DFT results

[r2SCAN molecular dynamics] initially bare monoclinic HfO2(-111), then modified (O replaced by 2 Cl: 0.8 per nm²), recoil ejection of HfCl from the surface, kick along the outward normal to the group HfCl as a whole with ligands that it shared with its neighbours, which has 6 Hf-O and 1 Cl-Hf bonds to the surface and whose Hf lies 2.45 Å below the highest atom, 1.31 nm² cell at 0 K, one trajectory after a recoil of 19.76 eV, the departing fragment being the kicked atoms with any ligands that hung on them, less any that have broken away: restoring force on the departing fragment at 288.62 fs = 1.42 eV/Å